DFT results

rock-salt ScN in Fm-3m by HSE03 → calculated max. energy gap near E_F 0.756 eV, calculated electronic gap between occupied and empty levels 0.756 eV; vs experiment: band gap 0.9 eV